DFT results

At the detailed balance with unit sticking on RPBE//rev-vdW-DF2 level, MoI4 adsorbed on Mo(321) (remark: the same calculation in rev-vdW-DF2 missed its lab check on binding energies; some starts fell apart, so it may be short-lived) shows a base-10 logarithm of the desorption rate constant in s⁻¹ at 200 °C of -29.1, a base-10 logarithm of the desorption rate constant in s⁻¹ at 300 °C of -20.8 and a base-10 logarithm of the desorption rate constant in s⁻¹ at 400 °C of -15.1.